First-principles data

[vdW-DF2] TiTa2C2 (C2/c, monoclinic) (remark: doubtful: it includes the strain energy of another functional's geometry): formation energy = -0.60 eV/atom
[DFT (r2SCAN)] ordered Ga0.125Al0.875As (Pmm2, orthorhombic): formation energy = -0.61 eV/atom